HSE06 on r²SCAN+rVV10 geometries gives a free-standing (111) film of 3 cation layers cut from monoclinic (P21/c) HfO2 (with 4 H2O taken up on each face per 49 Å² cell) (remark: not checked against measurements; sensitive to the arrangement of H) an absolute vacuum-level difference between the two surfaces of 0.00 eV and an IE shift vs. bare film (from bulk E_v, avg. of both faces) of -1.07 eV. LDA on r²SCAN+rVV10 geometries predicts that a slab model of the monoclinic ZrO2 (-111) surface (P21/c, free-standing, 5 cation layers) (with 4 HF taken up on each face per 44 Å² cell) (remark: not checked against measurements; sensitive to the arrangement of H) has an absolute vacuum-level difference between the two surfaces of 0.00 eV. LDA on r²SCAN+rVV10 geometries gives a slab model of the tetragonal Hf0.5Zr0.5O2 (112) surface (P42/nmc, free-standing, 8 cation layers) (indexed on a 3.6 × 3.6 × 5.2 Å cell, Hf and Zr in alternate planes, with 2 H2O taken up on each face per 37 Å² cell) (remark: not checked against measurements; it may have no barrier to the lower form; sensitive to the arrangement of H; only metastable) an absolute vacuum-level difference between the two surfaces of 0.00 eV.